Simulation summary

* Sr3P4 in Fdd2, (130) surface, ending in P over 3 P, from the bulk band edges: r2SCAN+rVV10 ionization potential (IP) 3.88 eV
* BaGeOF4 in Pbcm, #57, H interstitial: DFT-HSE06 (−/+) level relative to the valence band maximum 4.52 eV, (−/+) level's depth below the conduction band minimum 1.76 eV
* DyScSb in P4/nmm, (100) surface, ending in DyScSb over DyScSb: r2SCAN+rVV10 direction-averaged surface stress (tensile positive) 1.6 N/m
* SrEuI2F2 in P4mm, #99: r2SCAN+rVV10 Sr–F nearest-neighbor distance 2.49 Å, Eu–F nearest-neighbor distance 2.51 Å, Eu–I nearest-neighbor distance 3.36 Å, Sr–I nearest-neighbor distance 3.39 Å
* As2Se2S in C2/m, interstitial Se: DFT-HSE06 (remark: further charges may be stable) (2+/4+) level relative to the valence band maximum 0.02 eV, (2+/4+) level's depth below the conduction band minimum 1.09 eV, (0/2+) level relative to the valence band maximum 0.28 eV, (0/2+) level's depth below the conduction band minimum 0.83 eV
* high-temperature BaGeO3: DFT-r2SCAN cell volume per atom 17.1 Å³ per atom
* BaSiN2 in Cmce, Fe on Si's site: r2SCAN with HSE06 band edges (2−/−) level relative to the valence band maximum 2.99 eV, (2−/−) level's depth below the conduction band minimum 1.13 eV
* Na3SiSe4 in P21/c, S on Se's site, site 4e at 0.34 0.23 0.44, in the growth that favours it most: r2SCAN+rVV10 with HSE06 band edges (remark: further charges may be stable) E_form at the VBM (q = 0) 0.05 eV